First-principles data

[PET-OMAD-S (machine-learned potential)] Mg2GePBr3 [P4/mmm]: c44 = 21.08 GPa
[PET-OMAD-S (machine-learned potential)] cubic LaAlO3, uniaxial [110] strain of +2%: E_strain = 4.643 meV atom⁻¹, σ_uniaxial (tensile > 0) = 6.532 GPa
[DFT (LDA)] AlGa2N3 [P-3m1], on the lattice of AlSc2N3: average electron effective mass = 0.22 mₑ
[DFT-HSE06] HfTiSe4 [Pm] (remark: doubtful: it includes the strain energy of another functional's geometry): relative energy vs. the P21/m ordering with 50% heteroatomic pairs = -0.290 meV atom⁻¹